Computed values

Formula; Symmetry; Functional; Remark; ΔH_mix relative to Cs3TeO4F (P-43m) and Cs3SO4F (P-43m) [meV/atom]
cubic Cs6TeSO8F2; No. 216; AM05; doubtful: it includes the strain energy of another functional's geometry; 6.363